Computed values

ScBiO4 (Cmmm, #65) (+1% biaxial strain parallel to (010), zero out-of-plane strain) was studied in HSE06, where its theoretical minimum direct energy gap equals 1.674 eV, its median optical transition energy equals 8.329 eV, its strain energy equals 3.524 meV atom⁻¹ and its mean biaxial stress (tension positive) equals 4.856 GPa.

Within HSE06, Cs2PbCrCl6 (Fm-3m, #225) (ferromagnetic (001) planes stacked antiferromagnetically) is found to have a highest spin moment of any atom of 3.675 μ_B.

Within HSE06, HfZn3AlGa2 (P1, #1) is found to have a theoretical E_g of 0.00 eV.

barium chromate(V) (R-3m, #166) (+2.25% biaxial strain parallel to (10-10), zero out-of-plane strain) was studied in HSE06, where its net spin moment equals 0.15 Bohr magnetons per atom.

CoCuAuNi2 (P4mm) (-0.8% biaxial strain in the (001) plane) was studied in r2SCAN, where its volume per atom equals 12.2 A^3/atom.

Within r²SCAN-L, NbGaF3 (Pm-3m, #221) is found to have a density of electronic states g(E) within roughly 0.2 eV on either side of the Fermi level of 1.319 states/eV per atom.

Within r²SCAN+D3(BJ), TiSn3SSe7 (Pm) is found to have a formation enthalpy of -0.64 eV atom⁻¹.

CoRuAl (I4mm, #107) was studied in MACE-MPA-0 (machine-learned potential), where its formation enthalpy equals -0.28 eV atom⁻¹.

Zr3Ni4Ge2Si2 (Immm, #71) was studied in PET-OMat-S (machine-learned potential), where its formation enthalpy equals -0.82 eV atom⁻¹.

Sr2Ni2As2N (C2/m, #12) (uniaxial strain ε = +1% along [001]) was studied in PBEsol+DMFT, where its max. long-lived d moment (PM state) equals 0.100 μ_B, its largest instantaneous d-electron local moment equals 1.083 μ_B and its m*/m_band equals 1.243.

Ag4CuCl5 (R3m, #160) (+2.4% biaxial strain parallel to (0001), zero out-of-plane strain) was studied in r2SCAN, where its reciprocal of the direction-averaged inverse hole effective mass equals 1.676 m0, its strain energy equals 4.337 meV atom⁻¹ and its mean biaxial stress (tension positive) equals 1.321 GPa.

Hf2MoC2N (Imm2) was studied in r2SCAN, where its theoretical density equals 11.76 g/cm³, its average nearest-neighbour interatomic distance equals 2.214 Å, its unit-cell edge length a equals 3.207 Å, its cell length b equals 4.464 Å, its c-axis length equals 9.687 Å and its avg. NN distance at the Mo site (6 neighbors) equals 2.273 Å.

Co2NiRuAl4 (Pmm2, #25) was studied in PBEsol, where its density of electronic states g(E) within roughly 0.2 eV on either side of the Fermi level equals 0.365 states/eV per atom, its spin polarization near E_F equals 6.20 %, its isotropic shear modulus μ (Hill approximation) equals 116.8 GPa, its Hill Young's modulus E_H equals 291.9 GPa, its highest spin moment of any atom equals 0.190 μ_B and its ν_H equals 0.249.

Within rev-vdW-DF2, RhSeSO8 (Cm, #8) (at a pressure of 4 GPa) is found to have a volume per atom of 11.9 A^3/atom.

PtNO2F6 (Cmmm) was studied in SCAN, where its highest spin moment of any atom equals 0.525 μ_B.

Y3Ni4Si4 (Immm) was studied in HSE06, where its volume per atom equals 15.8 A^3/atom.

Within B1WC, ordered Al2.5Ga0.5P0.5Sb1.5Bi (Cm, #8) is found to have a theoretical E_g of 0.84 eV.

Cs2CuNiCl6 (P-3m1, #164) was studied in PET-OMat-S (machine-learned potential), where its volume per atom equals 27.9 A^3/atom.

B2 NiTi was studied in PBEsol, where its density of electronic states g(E) within roughly 0.2 eV on either side of the Fermi level equals 1.357 states/eV per atom and its mean Fermi speed equals 3.474 10⁵ m/s.

Ca2MgAuN (P4/mmm) was studied in SevenNet-l3i5 (machine-learned potential), where its volume per atom equals 20.2 A^3/atom.

RhNi3Cu4 (I4/mmm) was studied in PBEsol+DMFT, where its theoretical E_g equals 0.00 eV.

PbSnMgSe3 (I4mm, #107) was studied in r2SCAN, where its formation enthalpy equals -0.80 eV atom⁻¹.

Within PBEsol, Ir3Co4 (Immm, #71) (at a pressure of 6 GPa) is found to have a theoretical E_g of 0.00 eV.

HfZr2VN4 (C2) (spins alternating (110) planes) was studied in r2SCAN, where its net spin moment equals 0.00 Bohr magnetons per atom.

Ti2MnPt2CuSn2 (P-4m2, #115) was studied in r2SCAN (remark: doubtful), where its net spin moment equals 0.29 Bohr magnetons per atom.

Within HSE06, URh2Si2 (Fmmm, #69) ((110) biaxial strain, ε = +0.75%) is found to have a net spin moment of 0.00 Bohr magnetons per atom.

Within HSE06+D3(BJ), ordered Hf0.2Ti0.8S2 (P-3m1, #164) ((0001) biaxial strain, ε = +1.5%) is found to have a theoretical minimum direct energy gap of 1.163 eV.

Within HSE06, Cu2Cr3TaS8 (R-3m, #166) (120° magnetically ordered state) is found to have a net spin moment of 0.00 Bohr magnetons per atom.

Within vdW-DF2, C2H10N2S5 (P21212, #18) is found to have an electron effective mass m* of 1.28 m0.

Ag2HgSiSTe3 (Cm) was studied in PBEsol, where its lowest optical phonon frequency at Γ (imaginary shown as negative) equals 23.28 cm^-1.

Ag2ZnSiO4 (I-4, #82) was studied in BEEF-vdW, where its energy at which optical absorption first reaches 10 per micrometre equals 3.623 eV, its power reflection coefficient at 589 nm equals 12.67 %, its RI at 589 nm equals 2.085, its extinction coefficient at 589 nm equals 0.183, its RI at 193 nm equals 2.153 and its extinction coefficient at 193 nm equals 0.684.

Within rVV10, C5H7F2N5 (Pnma, #62) is found to have a reciprocal of the direction-averaged inverse hole effective mass of 2.795 m0.